Simulation summary

Q: What does r2SCAN+rVV10 give for the reaction O-H* + MoO2Cl2 → O-MoO2Cl* + HCl at a full inhibitor layer of acetylacetone (enol) (bound by Hacac + OH* → C5H7O2* + H2O; 2.0 per nm²), less one molecule per cell, on amorphous TiO2 with 4.1 OH per 100 Å² of surface (1.46 nm² cell) (remark: not checked against measurements; one patch of a glass that a learned potential made)?
A: The reaction energy from the separated reactants to the separated products is -0.34 eV.

Q: What does B2GP-PLYP-D3(BJ)//ωB97X-D3(BJ) give for the gas-phase ion-pair formation e⁻ + Ag(Me-amd) → Ag⁺ + Me-amd⁻ + e⁻ (Me-amd: N,N'-dimethylacetamidinato) (remark: not checked against measurements)?
A: The thermochemical onset at 0 K is 7.81 eV.